K3Gd3O5NH (Cm), (131) surface by r²SCAN → surface energy 0.6 J/m2
MnBaO2 (02-21) (P3_121, trigonal) by r²SCAN+U → surface energy 0.9 J/m2
Ga5Fe (100) (I4/mcm, tetragonal) by r²SCAN → surface energy 0.9 J/m2
TiTaW2 (Fm-3m), (110) surface by r²SCAN → surface energy 2.8 J/m2
HgMgSi2O6 (010) (C2/c, monoclinic) by r²SCAN → surface energy 0.6 J/m2
zinc monouranate (10-1) (P2_1/c, monoclinic) by r²SCAN → surface energy 0.8 J/m2
ordered SnTe0.25S0.75 (3-1-21) (R3, rhombohedral) by r²SCAN+rVV10 → surface energy 0.3 J/m2
K2NbF7 (P21/c), (111) surface by r²SCAN → surface energy 0.3 J/m2
Ir4NdCsSi4 (001) (P4mm, tetragonal) by r²SCAN → surface energy 0.3 J/m2
TaRuSr2O6 (001) (P2_1/c, monoclinic) by r²SCAN (remark: may be polar) → surface energy 1.4 J/m2
GaZn2AgTe4 (001) (I-42m, tetragonal) by r²SCAN → surface energy 0.4 J/m2
Pd6La2B (10-11) (R-3m, rhombohedral) by r²SCAN → surface energy 1.0 J/m2
Cd3TeSeS (P3m1), (01-13) surface by r²SCAN+rVV10 → surface energy 0.5 J/m2
Au2HfAl (Fm-3m), (331) surface by r²SCAN (remark: perhaps lowered by a distortion) → surface energy 1.3 J/m2
W3Mg4TeO16 (100) (C2, monoclinic) by r²SCAN (remark: perhaps lowered by a distortion) → surface energy 0.8 J/m2
MoTaO5 (010) (C2/c, monoclinic) by r²SCAN+U → surface energy 0.7 J/m2
Th3Na2Ge3 (10-10) (P6_3/mcm, hexagonal) by r²SCAN+rVV10 → surface energy 0.9 J/m2
Be8Ge8BiP15 (P1), (001) surface by r²SCAN (remark: may be polar) → surface energy 1.0 J/m2
SnSi9 (I-4), (100) surface by r²SCAN (remark: may be polar) → surface energy 1.5 J/m2
tetragonal Na3SbS4 (P-421c), (001) surface by r²SCAN → surface energy 0.3 J/m2
Pt5Si3 (041) (Pbam, orthorhombic) by r²SCAN → surface energy 1.1 J/m2
ZnRu (001) (P4/nmm, tetragonal) by LDA → surface energy 1.2 J/m2
Be4Hg14GdLiSe20 (100) (P1, triclinic) by r²SCAN+rVV10 → surface energy 0.4 J/m2
In2CuPt2Hf3Sb (001) (I-4m2, tetragonal) by r²SCAN → surface energy 2.0 J/m2